{"compound": "ordered Sn0.25Si0.25Ge0.5", "space_group": "R3m", "method": "PET-MAD-S 1.6 (machine-learned potential)", "volume [Å³/atom]": 25.0}
{"compound": "AgP2BiSe6", "system": "nanosheet, +1.5% biaxial strain in its plane", "method": "HSE06@PBE", "electron affinity [eV]": 4.03}
{"compound": "rock salt strontium sulfide", "space_group": "Fm-3m", "lab value": "band gap = 4.3 eV (rock salt, indirect)", "method": "GW (G₀W₀@PBE)", "calculated band gap [eV]": 4.05}
{"compound": "NaMgHI2", "space_group": "P2/m", "method": "GGA-PBEsol", "mean distance from the I site to its 2 nearest neighbours [Å]": 2.962}